DFT results

HSE06 (partly with r2SCAN force constants) + T-matrix and Boltzmann transport predicts that Al substituting for Si in beta-silicon nitride (charge -1, no free-carrier scattering, 1e20 defects/cm³, averaged over directions) (remark: the same calculation in r2SCAN missed its lab check on dopants that give free carriers; this method makes the pure crystal's conductivity far too high) has a κ_lat at room temperature with the defects modeled as pure mass disorder of 204 W m⁻¹ K⁻¹. r2SCAN-D4//ωB97X-D3(BJ) predicts that dissociative ionization of gaseous Fe(PF3)3 by electron impact to give Fe(PF3)2 + PF3⁺ + 2 e⁻ (remark: not checked against measurements) has a 0 K thermochemical limit for the reaction of 12.86 eV. ωB97X-D3(BJ) gives gaseous Al(CH3CH(CH2)O)(CH3)2 a dipole moment μ of 1.06 D. r2SCAN+rVV10 predicts that the etch step (*NH)3SiF + H2O(g) → (*NH)2SiF(OH) + *NH2 (H2O breaking the Si-N back bond; NH in place of three of the site's O neighbours) on α-cristobalite SiO2(101) with 4.9 single silanols per nm² (1.63 nm² cell) (remark: not checked against measurements) has an adsorption energy before reaction (negative if bound) of -0.73 eV, an energy change from the separated reactants to the product of -0.11 eV and an energy of reaction at the most stable site found, referenced to the separated reactants of -0.57 eV. HSE06 on r2SCAN geometries gives monoclinic Ga2O3 (β phase, C2/m) with a substitutional Hf density of 9.5×10²⁰/cm³ (2.5% of the Ga lattice sites) (periodic array of neutral dopants, site beside 6 O, at the undoped r2SCAN lattice, no spin-orbit coupling) (remark: not checked against measurements) a rigid-band Fermi level above the CBM of the pristine host at the same electron density of 1.044 eV and a DOS at the Fermi level in the rigid-band approximation (undoped host, same electron density) of 1.7e+21 per eV per cm³. transition-state theory on rev-vdW-DF2//r2SCAN+rVV10 gives TaCl5 adsorbed on clean (110) facet of W (1.13 nm² cell) (remark: this method missed its lab check on desorption) a kB T² d ln k_des/dT for molecular desorption at 250 °C of 3.96 eV, a log10 of the molecular desorption rate constant in s⁻¹ at 150 °C of -29.6, a log10 of the molecular desorption rate constant in s⁻¹ at 250 °C of -20.6, a log10 of the molecular desorption rate constant in s⁻¹ at 350 °C of -14.5 and a log10 of the molecular desorption rate constant in s⁻¹ at 450 °C of -10.1. r2SCAN with a full core hole gives an O atom (of a hydroxyl; neighbours In at 2.20 Å (which has 5 O), In at 2.21 Å (6 O), In at 2.38 Å (6 O); H at 1.009 Å; 1.01 Å from the defect) at interstitial H (charge +1; as a hydroxyl; nearest metals In at 2.6 Å, In at 2.6 Å, In at 2.8 Å, In at 2.9 Å and In at 3.1 Å) in amorphous In-Ga-Zn oxide (In:Ga:Zn = 3:1:1) (1 eV broadening, energy scale calibrated to ZnO's measured peak) (remark: not checked against measurements; a learned potential made the glass) a peak absorption cross section at the oxygen K edge (1st peak out of 2) of 0.88 Mb and an O K-edge absorption cross section at the 2nd of 2 peaks of 1.66 Mb. harmonic transition-state theory on optB88-vdW//rev-vdW-DF2 gives the reaction Ni(Cp)* → Ni* + (Cp)* on Al/Ni-terminated NiAl(110) precovered with 2.4 Ni(Cp) per nm² (1.64 nm² cell) (remark: the same calculation in rev-vdW-DF2 missed its lab check on clean surfaces' barriers; the barrier may be too high, as the path starts above the reactants' lowest state; the saddle has no imaginary mode on a rigid slab; a lower path may have been missed; DFT didn't follow the whole path) a log10(kf/s⁻¹) at 200 °C of -1.3, a log10(kf/s⁻¹) at 300 °C of 1.2, a log10(kf/s⁻¹) at 400 °C of 3.0 and a log10 of the backward rate constant in site⁻¹ s⁻¹ at 300 °C and unit coverages of 8.5.